Relaxed structures from a DFT study of these cases:
- the reaction Ti(tfac)3* + Htfac(g) → Ti(tfac)4* + H* (on O) (tfac = trifluoroacetylacetonate) at a top Ti atom (originally bonded to 5 O) on bare anatase TiO2(101)
- the reaction Ti(tfac)4* + 4 H* (on O) → Ti vacancy holding 4 H + Ti(tfac)4(g) (tfac = trifluoroacetylacetonate) at a top Ti atom (originally bonded to 5 O) on bare anatase TiO2(101)
- the reaction Ti* + 4 Htfac(g) → Ti vacancy holding 4 H + Ti(tfac)4(g) (tfac = trifluoroacetylacetonate) at a top Ti atom (originally bonded to 5 O) on bare anatase TiO2(101)
- the etch reaction TiO2(s) + 4 Htfac(g) → Ti(tfac)4(g) + 2 H2O(g) (tfac = trifluoroacetylacetonate) of bulk TiO2 (I41/amd)
- a top Ti atom (originally bonded to 5 O) carrying 3 tfac (the surface has 3 H on its O atoms; tfac = trifluoroacetylacetonate) on bare anatase TiO2(101)
- a top Ti atom (originally bonded to 5 O) carrying 4 tfac (the surface has 4 H on its O atoms; tfac = trifluoroacetylacetonate) on bare anatase TiO2(101)

They can include metastable forms and reference structures, such as a clean host or a free molecule. Learned potentials proposed many of the starting structures, and made any amorphous part.

A slab (C20F12H20O136Ti64), relaxed in r2SCAN+rVV10 with the first 48 atoms held:
252
Lattice="12.7285 0 0 -3.7716 12.1569 0 0 0 32.5" pbc="T T F"
O 11.499 0.903 6
O 6.255 2.423 6
O 1.01 3.942 6
O 8.494 5.462 6
O 3.249 6.982 6
O -1.995 8.501 6
O 5.488 10.021 6
O 0.244 11.54 6
O 8.688 0.63 6.66
O 3.443 2.15 6.66
O 10.927 3.67 6.66
O 5.682 5.189 6.66
O 0.438 6.709 6.66
O 7.922 8.229 6.66
O 2.677 9.748 6.66
O -2.568 11.268 6.66
Ti 2.732 0.33 6.878
Ti 10.216 1.849 6.878
Ti 4.971 3.369 6.878
Ti -0.273 4.889 6.878
Ti 7.211 6.408 6.878
Ti 1.966 7.928 6.878
Ti 9.45 9.448 6.878
Ti 4.205 10.967 6.878
Ti 12.449 0.203 7.408
O 1.151 1.494 7.402
Ti 7.205 1.722 7.408
O 8.635 3.014 7.402
Ti 1.96 3.242 7.408
O 3.39 4.533 7.402
Ti 9.444 4.762 7.408
O -1.854 6.053 7.402
Ti 4.199 6.281 7.408
O 5.63 7.573 7.402
Ti -1.045 7.801 7.408
O 0.385 9.092 7.402
Ti 6.439 9.32 7.408
O 7.869 10.612 7.402
Ti 1.194 10.84 7.408
O 2.624 12.132 7.402
O 10.98 1.286 8.378
O 5.735 2.806 8.378
O 0.491 4.326 8.378
O 7.974 5.845 8.378
O 2.73 7.365 8.378
O -2.515 8.884 8.378
O 4.969 10.404 8.378
O -0.276 11.924 8.378
O 9.784 4.508 9.443
O -0.7 7.552 9.446
O 6.78 9.073 9.448
O 7.551 1.469 9.457
O 2.307 2.987 9.457
O 4.538 6.028 9.453
O 1.541 10.588 9.465
O -3.701 12.108 9.462
Ti 11.401 0.98 10.319
Ti 6.14 2.503 10.307
Ti 0.907 4.017 10.315
Ti 8.372 5.543 10.317
Ti 3.131 7.07 10.324
Ti -2.107 8.595 10.316
Ti 5.36 10.113 10.308
Ti 0.137 11.621 10.319
O 4.701 1.223 10.384
O -0.544 2.742 10.38
O 6.931 4.263 10.382
O 1.692 5.784 10.378
O 9.172 7.308 10.373
O 3.928 8.829 10.383
O -1.308 10.344 10.386
O 6.172 11.863 10.382
O 2.376 0.592 10.938
O 9.859 2.112 10.932
O 4.612 3.63 10.938
O -0.634 5.153 10.922
O 6.847 6.672 10.923
O 1.608 8.195 10.941
O 9.095 9.714 10.935
O 3.848 11.232 10.938
Ti 8.448 0.82 11.012
Ti 3.191 2.333 11.021
Ti 10.671 3.86 10.98
Ti 5.416 5.379 10.994
Ti 0.178 6.892 10.983
Ti 7.671 8.413 10.976
Ti 2.421 9.937 11.024
Ti -2.815 11.458 11.026
O 6.986 1.871 11.845
O 1.748 3.394 11.846
O 9.227 4.917 11.833
O 3.983 6.451 11.848
O -1.256 7.96 11.837
O 6.213 9.485 11.842
O 12.237 0.351 11.854
O 0.978 10.998 11.859
O 10.996 3.616 12.94
O 0.517 6.66 12.946
O 7.986 8.185 12.932
O 8.76 0.567 12.982
O 3.517 2.079 12.982
O 5.746 5.148 12.954
O 2.764 9.71 12.999
O -2.476 11.221 12.994
Ti 12.601 0.104 13.811
Ti 7.305 1.63 13.761
Ti 2.093 3.137 13.8
Ti 9.551 4.66 13.796
Ti 4.302 6.199 13.82
O 10.373 6.421 13.844
Ti -0.919 7.731 13.79
Ti 6.521 9.259 13.753
Ti 1.31 10.755 13.81
O 5.887 0.342 13.894
O 0.656 1.854 13.878
O 8.119 3.378 13.853
O 2.879 4.909 13.855
O 5.11 7.959 13.889
O -0.12 9.469 13.878
O 7.362 10.985 13.889
O 11.058 1.237 14.399
O 5.801 2.75 14.412
O 0.556 4.268 14.397
O 8.046 5.785 14.402
Ti 8.871 7.528 14.427
O -2.437 8.831 14.403
Ti -0.877 2.991 14.465
Ti 6.595 4.502 14.471
Ti 1.356 6.013 14.473
O 2.805 7.31 14.473
O 5.059 10.35 14.492
O -0.197 11.862 14.495
Ti 5.886 12.114 14.549
Ti 4.376 1.461 14.577
Ti 3.611 9.063 14.564
Ti -1.626 10.573 14.591
O 8.172 1.009 15.348
O 10.418 4.016 15.326
O 5.167 5.534 15.343
O -0.049 7.083 15.329
O 7.421 8.577 15.299
O 2.936 2.519 15.353
O 2.143 10.1 15.374
O -3.076 11.609 15.377
O -0.506 2.702 16.409
O 6.98 4.223 16.404
O 1.702 5.697 16.419
O 9.243 7.292 16.367
O 4.769 1.239 16.503
O 3.933 8.872 16.541
O -1.288 10.256 16.521
O 6.251 11.961 16.501
H 4.817 9.059 16.964
Ti 8.427 0.783 17.243
Ti 7.517 8.357 17.195
O -1.194 5.542 17.298
Ti 0.275 6.855 17.342
O 6.432 6.912 17.342
Ti 2.452 9.903 17.342
O 1.838 0.974 17.361
Ti 3.29 2.263 17.372
O 9.328 2.509 17.381
Ti 10.756 3.754 17.38
O 4.028 4.022 17.395
Ti 5.523 5.336 17.379
O 1.092 8.573 17.397
Ti -2.718 11.371 17.393
O 3.27 11.666 17.354
O 8.574 10.083 17.467
O 6.195 9.517 17.687
Ti 10.044 6.669 17.785
Ti 0.254 2.098 17.899
Ti 7.76 3.685 17.895
Ti 2.41 5.085 17.937
Ti 7.04 11.155 18.003
O 12.294 0.336 18.125
Ti 5.504 0.641 18.131
O 7.045 1.891 18.103
O -1.266 7.89 18.09
Ti -0.488 9.751 18.148
O 0.968 10.997 18.077
O 1.752 3.324 18.192
O 9.289 4.894 18.156
O 3.971 6.257 18.275
H 3.933 7.213 18.414
O 9.311 0.048 18.84
O 4.121 1.601 18.846
O 11.696 3.082 18.789
O 6.476 4.597 18.801
O 1.147 6.119 18.776
O 8.613 7.571 18.827
O -1.817 10.739 18.888
O 3.263 9.518 19.036
H 8.074 6.958 19.345
H 5.065 11.808 19.601
O 0.211 9.015 20.014
O 7.293 10.679 19.964
O 6.027 0.287 20.107
H 5.989 2.863 20.346
O 5.417 8.458 20.349
H -2.295 8.92 20.426
Ti 3.636 9.253 20.716
O 2.69 7.588 20.879
C -0.297 8.261 20.874
C 7.812 10.203 20.998
H -3.007 11.118 20.971
F 2.79 4.872 21.148
H -2.192 7.287 21.134
C 6.383 8.157 21.124
C -1.773 8.296 21.144
O 4.575 11.014 21.098
C 5.727 0.885 21.171
H 10.041 0.876 21.235
C 5.553 2.371 21.212
H 4.483 2.597 21.202
F 5.343 6.018 21.248
F 7.511 6.07 21.227
C 1.761 6.967 21.494
C 7.445 8.936 21.527
H 8.425 1.454 21.552
C 0.438 7.29 21.619
C 6.388 6.71 21.664
O 2.159 10.099 21.691
C 8.882 11.009 21.665
H 8.495 12.013 21.85
C 9.235 0.854 21.975
H 5.961 2.779 22.139
C 2.255 5.653 22.112
H -0.153 6.638 22.246
H -1.921 8.687 22.156
C 4.993 11.604 22.156
H 8.087 8.52 22.293
C 5.494 0.179 22.385
C 1.772 10.971 22.528
H 9.223 10.571 22.601
F 1.283 4.943 22.702
O 4.33 8.831 22.726
H 9.572 1.299 22.908
F 3.205 5.878 23.026
F 6.43 6.672 23.004
H 5.173 0.758 23.239
C 5.042 10.99 23.409
C 4.743 9.638 23.586
F -0.065 9.944 23.587
C 1.198 10.368 23.821
F 1.902 9.308 24.232
H 5.387 11.563 24.257
F 1.144 11.244 24.831
C 5.018 9.042 24.979
F 4.417 7.871 25.143
F 6.346 8.859 25.14
F 4.608 9.871 25.954

A slab (C20F12H20O136Ti64), relaxed in r2SCAN+rVV10 with the first 48 atoms held:
252
Lattice="12.7285 0 0 -3.7716 12.1569 0 0 0 32.5" pbc="T T F"
O 11.499 0.903 6
O 6.255 2.423 6
O 1.01 3.942 6
O 8.494 5.462 6
O 3.249 6.982 6
O -1.995 8.501 6
O 5.488 10.021 6
O 0.244 11.54 6
O 8.688 0.63 6.66
O 3.443 2.15 6.66
O 10.927 3.67 6.66
O 5.682 5.189 6.66
O 0.438 6.709 6.66
O 7.922 8.229 6.66
O 2.677 9.748 6.66
O -2.568 11.268 6.66
Ti 2.732 0.33 6.878
Ti 10.216 1.849 6.878
Ti 4.971 3.369 6.878
Ti -0.273 4.889 6.878
Ti 7.211 6.408 6.878
Ti 1.966 7.928 6.878
Ti 9.45 9.448 6.878
Ti 4.205 10.967 6.878
Ti 12.449 0.203 7.408
O 1.151 1.494 7.402
Ti 7.205 1.722 7.408
O 8.635 3.014 7.402
Ti 1.96 3.242 7.408
O 3.39 4.533 7.402
Ti 9.444 4.762 7.408
O -1.854 6.053 7.402
Ti 4.199 6.281 7.408
O 5.63 7.573 7.402
Ti -1.045 7.801 7.408
O 0.385 9.092 7.402
Ti 6.439 9.32 7.408
O 7.869 10.612 7.402
Ti 1.194 10.84 7.408
O 2.624 12.132 7.402
O 10.98 1.286 8.378
O 5.735 2.806 8.378
O 0.491 4.326 8.378
O 7.974 5.845 8.378
O 2.73 7.365 8.378
O -2.515 8.884 8.378
O 4.969 10.404 8.378
O -0.276 11.924 8.378
O 9.784 4.51 9.44
O 4.535 6.026 9.45
O -0.702 7.552 9.446
O 7.549 1.465 9.454
O 2.308 2.986 9.458
O 6.778 9.074 9.451
O 1.542 10.587 9.472
O -3.702 12.107 9.462
Ti 11.404 0.977 10.319
Ti 6.135 2.497 10.306
Ti 0.909 4.016 10.317
Ti 8.375 5.552 10.316
Ti 3.122 7.08 10.309
Ti -2.11 8.598 10.316
Ti 5.365 10.107 10.32
Ti 0.152 11.608 10.312
O 4.701 1.221 10.384
O -0.544 2.742 10.377
O 6.93 4.263 10.376
O 1.694 5.785 10.381
O 9.172 7.31 10.375
O 3.928 8.827 10.388
O -1.309 10.345 10.384
O 6.174 11.861 10.382
O 2.375 0.594 10.94
O 9.858 2.112 10.926
O 4.612 3.627 10.94
O -0.633 5.153 10.922
O 6.848 6.673 10.92
O 1.609 8.194 10.937
O 9.094 9.715 10.936
O 3.849 11.23 10.945
Ti 8.45 0.817 11.002
Ti 3.186 2.326 11.025
Ti 10.67 3.858 10.974
Ti 5.426 5.37 10.979
Ti 0.175 6.891 10.983
Ti 7.667 8.42 10.985
Ti -2.809 11.461 11.029
Ti 2.43 9.933 11.068
O 6.992 1.871 11.84
O 1.748 3.391 11.847
O 9.226 4.919 11.829
O 3.988 6.461 11.844
O -1.257 7.967 11.838
O 12.241 0.357 11.855
O 6.211 9.481 11.851
O 0.973 11.003 11.862
O 10.99 3.612 12.932
O 5.746 5.15 12.946
O 0.514 6.669 12.941
O 7.983 8.178 12.934
O 8.764 0.563 12.979
O 3.513 2.078 12.992
O 2.749 9.704 13.016
O -2.478 11.215 12.995
Ti 12.603 0.102 13.811
Ti 7.295 1.62 13.753
Ti 2.102 3.136 13.807
O 8.119 3.38 13.847
Ti 9.562 4.681 13.79
O 2.882 4.913 13.839
Ti 4.279 6.231 13.756
O 10.374 6.425 13.837
Ti -0.928 7.737 13.788
Ti 6.531 9.248 13.795
Ti 1.332 10.738 13.803
O 5.88 0.347 13.883
O 0.665 1.852 13.887
O 5.117 7.953 13.921
O -0.118 9.472 13.887
O 7.357 10.992 13.886
O 11.06 1.239 14.407
O 5.802 2.747 14.405
O 0.554 4.271 14.366
Ti 6.617 4.481 14.434
O 8.044 5.784 14.4
Ti 8.857 7.545 14.439
O -2.434 8.828 14.423
Ti -0.875 2.991 14.452
Ti 1.354 6.008 14.458
O 2.803 7.308 14.464
O 5.06 10.348 14.525
O -0.204 11.873 14.5
Ti 5.884 12.114 14.538
Ti 4.372 1.451 14.59
Ti -1.614 10.581 14.594
Ti 3.625 9.055 14.691
O 8.162 1.006 15.338
O 10.431 4.034 15.316
O 5.152 5.526 15.33
O -0.05 7.079 15.327
O 7.455 8.598 15.309
O 2.957 2.552 15.375
O 2.142 10.153 15.393
O -3.074 11.614 15.375
O -0.489 2.734 16.396
O 6.951 4.212 16.402
O 1.69 5.663 16.388
O 9.209 7.249 16.377
O 4.773 1.24 16.518
O -1.283 10.273 16.528
O 6.238 11.982 16.514
O 3.872 8.834 16.561
Ti 8.393 0.763 17.23
Ti 5.471 5.423 17.204
O 9.307 2.541 17.316
O -1.186 5.538 17.332
Ti 0.235 6.855 17.318
O 6.458 6.916 17.318
Ti 7.67 8.294 17.287
H 5.307 9.296 17.346
Ti 2.503 9.842 17.33
O 3.271 11.668 17.343
O 1.844 0.978 17.374
Ti 3.314 2.272 17.395
Ti 10.785 3.813 17.366
O 1.096 8.575 17.404
Ti -2.691 11.381 17.381
O 4.094 4.021 17.52
O 8.53 10.137 17.453
H 3.885 7.351 17.695
O 6.197 9.505 17.721
Ti 7.821 3.623 17.822
Ti 0.271 2.144 17.885
Ti 2.421 5.119 17.906
Ti 9.956 6.716 17.887
O 3.942 6.409 17.956
Ti 7.089 11.261 18.016
O 12.285 0.374 18.119
Ti 5.474 0.587 18.15
O 7.032 1.923 18.086
O -1.254 7.893 18.071
O 0.966 10.998 18.13
O 1.766 3.34 18.155
O 9.276 4.882 18.17
Ti -0.477 9.743 18.173
O 1.154 6.115 18.745
O 9.301 0.077 18.846
O 11.702 3.097 18.775
O 8.663 7.656 18.754
O 4.105 1.55 18.867
O 6.524 4.684 18.879
O -1.837 10.73 18.881
O 3.302 9.593 19.075
H 6.899 5.418 19.385
H 5.066 11.852 19.61
O 7.3 10.718 19.934
O 0.159 9.027 20.021
O 6.279 0.361 20.062
H 5.647 2.981 20.448
H -2.351 8.756 20.387
O 5.501 8.541 20.472
F 3.044 4.977 20.574
O 2.664 7.592 20.699
Ti 3.689 9.253 20.729
C -0.325 8.214 20.848
H -2.852 11.02 20.84
C 7.885 10.325 20.969
C 6.329 1.067 21.097
H 4.418 1.986 21.174
C 1.751 6.877 21.202
C -1.787 8.27 21.18
C 5.466 2.275 21.264
F 7.536 6.176 21.326
C 6.475 8.295 21.258
O 4.579 10.985 21.294
H 12.503 0.046 21.446
H -2.199 7.28 21.378
C 2.233 5.457 21.549
C 0.433 7.185 21.465
C 9.011 11.151 21.499
F 5.394 6.194 21.594
C 7.536 9.1 21.597
F 1.241 4.579 21.707
O 2.139 10.09 21.662
C 6.498 6.878 21.861
H -0.131 6.44 22.006
F -0.007 11.456 21.987
H -1.898 8.859 22.096
C 7.246 0.768 22.155
H 5.641 2.765 22.22
C 4.395 11.911 22.161
H 8.2 8.734 22.369
H 9.281 10.884 22.519
F 2.952 5.466 22.686
O 4.097 8.553 22.73
F 10.38 0.218 22.819
C 1.764 10.129 22.87
H 7.255 1.444 22.996
C 0.501 10.973 23.116
F 6.69 6.886 23.19
C 5.433 11.915 23.293
F -0.457 10.236 23.72
C 3.504 8.716 23.826
F 5.657 10.686 23.776
F 0.768 12.011 23.931
C 2.343 9.516 23.96
F 8.858 0.538 24.328
H 4.268 6.986 24.779
H 1.882 9.633 24.93
C 4.083 8.032 25.024
H 5.052 8.484 25.246
H 3.442 8.105 25.9

A slab (C20F12H20O136Ti64), relaxed in r2SCAN+rVV10 with the first 48 atoms held:
252
Lattice="12.7285 0 0 -3.7716 12.1569 0 0 0 32.5" pbc="T T F"
O 11.499 0.903 6
O 6.255 2.423 6
O 1.01 3.942 6
O 8.494 5.462 6
O 3.249 6.982 6
O -1.995 8.501 6
O 5.488 10.021 6
O 0.244 11.54 6
O 8.688 0.63 6.66
O 3.443 2.15 6.66
O 10.927 3.67 6.66
O 5.682 5.189 6.66
O 0.438 6.709 6.66
O 7.922 8.229 6.66
O 2.677 9.748 6.66
O -2.568 11.268 6.66
Ti 2.732 0.33 6.878
Ti 10.216 1.849 6.878
Ti 4.971 3.369 6.878
Ti -0.273 4.889 6.878
Ti 7.211 6.408 6.878
Ti 1.966 7.928 6.878
Ti 9.45 9.448 6.878
Ti 4.205 10.967 6.878
Ti 12.449 0.203 7.408
O 1.151 1.494 7.402
Ti 7.205 1.722 7.408
O 8.635 3.014 7.402
Ti 1.96 3.242 7.408
O 3.39 4.533 7.402
Ti 9.444 4.762 7.408
O -1.854 6.053 7.402
Ti 4.199 6.281 7.408
O 5.63 7.573 7.402
Ti -1.045 7.801 7.408
O 0.385 9.092 7.402
Ti 6.439 9.32 7.408
O 7.869 10.612 7.402
Ti 1.194 10.84 7.408
O 2.624 12.132 7.402
O 10.98 1.286 8.378
O 5.735 2.806 8.378
O 0.491 4.326 8.378
O 7.974 5.845 8.378
O 2.73 7.365 8.378
O -2.515 8.884 8.378
O 4.969 10.404 8.378
O -0.276 11.924 8.378
O 9.784 4.508 9.44
O -0.701 7.553 9.445
O 6.778 9.074 9.449
O 7.55 1.467 9.456
O 2.308 2.986 9.457
O 4.537 6.027 9.453
O 1.542 10.588 9.471
O -3.701 12.107 9.463
Ti 11.403 0.978 10.321
Ti 6.135 2.502 10.306
Ti 0.911 4.016 10.315
Ti 8.369 5.545 10.315
Ti 3.131 7.073 10.322
Ti -2.107 8.599 10.316
Ti 5.357 10.113 10.309
Ti 0.153 11.61 10.31
O 4.7 1.223 10.383
O -0.543 2.741 10.378
O 6.93 4.263 10.379
O 1.695 5.784 10.381
O 9.171 7.309 10.372
O 3.929 8.828 10.389
O -1.308 10.345 10.385
O 6.173 11.861 10.383
O 2.374 0.593 10.942
O 9.859 2.111 10.93
O 4.612 3.629 10.938
O -0.633 5.153 10.918
O 6.848 6.671 10.924
O 1.609 8.194 10.938
O 9.095 9.715 10.935
O 3.849 11.231 10.942
Ti 8.448 0.82 11.004
Ti 3.189 2.325 11.024
Ti 10.673 3.86 10.972
Ti 5.417 5.376 10.992
Ti 0.178 6.891 10.978
Ti 7.674 8.414 10.974
Ti -2.81 11.463 11.027
Ti 2.429 9.929 11.067
O 6.988 1.872 11.842
O 1.747 3.392 11.847
O 9.228 4.915 11.828
O -1.256 7.964 11.837
O 6.21 9.482 11.847
O 12.241 0.353 11.857
O 3.989 6.457 11.85
O 0.972 11.004 11.86
O 10.997 3.615 12.933
O 0.518 6.664 12.939
O 7.986 8.183 12.929
O 8.76 0.567 12.98
O 3.519 2.083 12.987
O 5.745 5.143 12.954
O 2.749 9.707 13.012
O -2.479 11.211 13.001
Ti 12.601 0.099 13.818
Ti 7.295 1.633 13.756
Ti 2.1 3.135 13.801
O 8.119 3.377 13.847
Ti 9.548 4.659 13.787
Ti 4.305 6.21 13.811
O 10.376 6.42 13.837
Ti -0.918 7.737 13.787
Ti 6.509 9.259 13.752
Ti 1.332 10.743 13.797
O 5.88 0.35 13.883
O 0.661 1.851 13.883
O 2.887 4.909 13.853
O 5.12 7.956 13.919
O -0.12 9.472 13.883
O 7.357 10.989 13.885
O 11.061 1.238 14.402
O 5.804 2.75 14.424
O 0.557 4.27 14.383
O 8.044 5.784 14.383
Ti 8.876 7.527 14.41
O -2.431 8.822 14.432
Ti -0.873 2.991 14.451
Ti 6.597 4.5 14.468
Ti 1.362 6.011 14.454
O 2.807 7.309 14.467
O 5.059 10.352 14.508
O -0.208 11.87 14.497
Ti 5.882 12.118 14.534
Ti 4.374 1.449 14.587
Ti -1.615 10.582 14.592
Ti 3.622 9.049 14.69
O 8.168 1.014 15.344
O 10.417 4.01 15.318
O 5.18 5.534 15.346
O -0.042 7.083 15.323
O 7.45 8.596 15.298
O 2.936 2.526 15.363
O 2.135 10.152 15.386
O -3.078 11.604 15.386
O -0.495 2.723 16.403
O 6.996 4.228 16.415
O 1.711 5.694 16.397
O 9.197 7.219 16.368
O 4.763 1.234 16.51
O -1.285 10.269 16.537
O 6.251 11.982 16.5
O 3.878 8.858 16.555
Ti 8.39 0.793 17.235
Ti 7.577 8.31 17.171
O -1.196 5.54 17.277
Ti 0.275 6.87 17.321
Ti 2.513 9.869 17.315
O 3.255 11.678 17.34
O 1.843 0.959 17.402
Ti 3.296 2.259 17.372
O 9.319 2.524 17.38
Ti 10.752 3.748 17.362
O 4.064 4.024 17.435
Ti 5.525 5.322 17.358
O 6.498 6.922 17.355
O 1.1 8.572 17.397
H 5.266 9.323 17.362
Ti -2.698 11.356 17.399
O 8.525 10.121 17.491
O 6.179 9.528 17.689
Ti 10.046 6.631 17.786
Ti 0.275 2.144 17.895
Ti 7.753 3.681 17.918
Ti 2.431 5.119 17.909
H 3.94 7.308 17.967
Ti 7.08 11.291 18.002
O 12.277 0.376 18.093
O 7.038 1.89 18.113
O 3.981 6.348 18.111
O -1.254 7.875 18.083
O 0.946 10.998 18.097
Ti 5.483 0.608 18.151
O 1.764 3.346 18.155
O 9.286 4.905 18.179
Ti -0.462 9.743 18.166
O 9.299 0.046 18.821
O 4.106 1.596 18.846
O 11.704 3.098 18.778
O 6.451 4.594 18.805
O 1.157 6.12 18.753
O 8.733 7.745 18.818
O -1.858 10.659 18.902
O 3.319 9.62 19.061
H 9.122 8.551 19.183
H 5.104 11.901 19.65
O 0.292 8.967 20.013
O 7.378 10.808 19.975
O 5.971 0.274 20.123
O 5.537 8.603 20.335
H 5.807 2.84 20.416
H 6.636 6.171 20.45
H -2.131 8.913 20.655
Ti 3.75 9.317 20.709
F 3.047 4.885 20.774
H -2.025 7.135 20.823
O 2.888 7.589 20.817
C -0.148 8.156 20.858
C 6.508 8.178 21.049
C 7.813 10.291 21.025
O 4.611 11.138 21.149
F 0.225 0.084 21.183
C 5.603 0.838 21.184
C 5.346 2.311 21.245
H 4.267 2.477 21.18
C -1.618 8.096 21.151
F 10.273 1.077 21.437
C 6.511 6.731 21.384
C 1.969 6.902 21.366
F 8.21 1.696 21.524
C 0.641 7.181 21.54
C 7.532 9.02 21.519
O 2.225 10.06 21.704
C 2.494 5.537 21.828
H 5.54 6.447 21.793
C 8.765 11.183 21.866
H 0.079 6.46 22.116
H 7.313 6.465 22.07
C 9.151 0.968 22.156
H 5.689 2.71 22.201
H -1.781 8.161 22.228
F 1.562 4.737 22.346
H 8.17 8.638 22.305
F -2.884 10.511 22.303
C 4.946 11.656 22.271
C 5.368 0.101 22.379
C 1.741 10.9 22.521
F 3.467 5.676 22.747
O 4.432 8.887 22.726
F 8.119 11.621 22.97
H 4.975 0.649 23.223
F 9.364 1.536 23.35
F -0.05 9.744 23.536
C 4.993 11.041 23.497
C 4.784 9.642 23.657
C 1.17 10.256 23.795
F 1.94 9.248 24.23
H 5.302 11.621 24.352
F 1.033 11.123 24.809
H 4.657 8.023 25.037
C 5.051 9.035 25.001
H 6.131 9.009 25.173
H 4.614 9.642 25.795

A molecule (C20F12H16O8Ti), relaxed in r2SCAN+rVV10:
57
C20F12H16O8Ti
Ti 0.001 -0.002 -0.001
O -1.853 0.15 0.745
C -2.763 -0.692 1.026
C -3.912 -0.055 1.808
F -4.418 0.992 1.142
F -4.916 -0.912 2.046
F -3.47 0.393 2.995
C -2.808 -2.023 0.703
C -1.75 -2.626 -0.024
C -1.894 -4.043 -0.493
O -0.693 -2.033 -0.331
H -3.677 -2.606 0.965
H -2.309 -4.027 -1.505
H -2.57 -4.615 0.14
H -0.917 -4.518 -0.543
O 1.656 -1.1 -0.27
C 2.185 -2.068 0.361
C 3.335 -2.703 -0.423
F 3.953 -3.678 0.261
F 2.875 -3.237 -1.566
F 4.255 -1.783 -0.745
C 1.849 -2.553 1.598
C 0.785 -1.972 2.336
C 0.536 -2.422 3.744
O 0.042 -1.072 1.889
H 2.427 -3.353 2.032
H 0.868 -3.446 3.909
H -0.519 -2.314 3.987
H 1.101 -1.77 4.416
O 0.819 1.153 1.419
C 0.885 2.408 1.604
C 1.849 2.77 2.735
F 1.889 4.088 2.981
F 3.094 2.376 2.426
F 1.497 2.153 3.873
C 0.208 3.396 0.937
C -0.695 3.073 -0.108
C -1.536 4.157 -0.713
O -0.86 1.915 -0.548
H 0.328 4.423 1.242
H -2.487 4.192 -0.175
H -1.753 3.921 -1.753
H -1.063 5.134 -0.629
O -0.618 -0.211 -1.895
C -0.306 0.351 -2.991
C -1.274 -0.013 -4.118
F -0.925 0.525 -5.297
F -2.51 0.419 -3.824
F -1.336 -1.343 -4.278
C 0.752 1.186 -3.24
C 1.662 1.525 -2.204
C 2.894 2.311 -2.539
O 1.515 1.181 -1.012
H 0.922 1.548 -4.241
H 3.703 1.605 -2.75
H 3.194 2.913 -1.684
H 2.752 2.934 -3.42

A molecule (C20F12H16O8Ti), relaxed in r2SCAN+rVV10:
57
C20F12H16O8Ti
Ti -0.006 0.018 -0.038
O 1.943 0.305 0.866
C 2.735 1.263 0.74
C 4.067 1.044 1.471
F 4.813 2.158 1.542
F 3.877 0.595 2.71
F 4.79 0.12 0.802
C 2.567 2.421 -0.013
C 1.399 2.635 -0.747
C 1.238 3.866 -1.583
O 0.412 1.836 -0.761
H 3.347 3.165 -0.024
H 2.095 4.531 -1.508
H 0.333 4.393 -1.275
H 1.094 3.567 -2.623
O -1.646 -1.09 0.844
C -2.558 -1.729 0.278
C -3.595 -2.297 1.258
F -4.427 -3.182 0.685
F -3.012 -2.891 2.297
F -4.353 -1.284 1.732
C -2.756 -1.915 -1.087
C -1.876 -1.363 -2.019
C -2.113 -1.535 -3.487
O -0.837 -0.701 -1.71
H -3.598 -2.496 -1.427
H -1.234 -1.995 -3.942
H -2.226 -0.549 -3.942
H -2.993 -2.138 -3.696
O 0.623 -1.807 0.442
C 1.673 -2.48 0.182
C 1.788 -3.724 1.064
F 1.832 -3.383 2.356
F 0.722 -4.521 0.884
F 2.886 -4.448 0.792
C 2.616 -2.225 -0.775
C 2.482 -1.111 -1.647
C 3.512 -0.914 -2.72
O 1.562 -0.269 -1.567
H 3.444 -2.903 -0.903
H 3.797 -1.861 -3.178
H 4.41 -0.492 -2.259
H 3.146 -0.218 -3.471
O -0.239 0.786 1.781
C -1.225 1.287 2.413
C -0.932 1.44 3.906
F 0.133 2.236 4.091
F -1.962 1.975 4.581
F -0.656 0.252 4.454
C -2.422 1.707 1.899
C -2.679 1.635 0.504
C -3.984 2.166 -0.011
O -1.888 1.138 -0.326
H -3.16 2.142 2.554
H -4.257 3.099 0.482
H -4.766 1.436 0.217
H -3.936 2.302 -1.089
